Calculated properties

Calculations on AsNiTi [Pnma] with r2SCAN yield a modulus of rigidity (G) of 72 GPa and a Young's modulus of 190 GPa. Calculations on TiNbRe2 [Fm-3m] with r2SCAN yield a modulus of rigidity (G) of 118 GPa and a Young's modulus of 308 GPa. Calculations on zirconium(IV) oxide [Pbcn] with r2SCAN yield a modulus of rigidity (G) of 63 GPa and a Young's modulus of 164 GPa. When ZrO2 (monoclinic, P21/c) is measured, the shear modulus is 97 GPa (polycrystal, extrapolated to zero porosity). When ZrO2 (phase not stated) is measured, the Young's modulus is 210 GPa (approximate). With r2SCAN, we obtain for MoSi2-type Al2Fe [I4/mmm] a modulus of rigidity (G) of 120 GPa and a Young's modulus of 274 GPa. With r2SCAN, we obtain for NiSiTh [I4_1md] a modulus of rigidity (G) of 42 GPa and a Young's modulus of 113 GPa. With r2SCAN+rVV10, we obtain for Sc6SbSe4 [Cmcm] a modulus of rigidity (G) of 39 GPa and a Young's modulus of 102 GPa. With r2SCAN+U, we obtain for BiFeO6SrTi [R3] a modulus of rigidity (G) of 66 GPa and a Young's modulus of 167 GPa. Calculations on Ge16IrO48Sr15 [I-42m] with r2SCAN yield a modulus of rigidity (G) of 118 GPa and a Young's modulus of 293 GPa.